DFT results

cubic Co2GaAl in Fm-3m, (110) facet
functional: learned potential, on a structure that it relaxed and DFT didn't
adsorption energy of COOH by a learned potential, on a structure that it relaxed and DFT didn't: -1.26 eV
adsorption energy of HCOO by a learned potential, on a structure that it relaxed and DFT didn't: -1.63 eV
adsorption energy of COOH less that of HCOO by a learned potential, on a structure that it relaxed and DFT didn't: 0.37 eV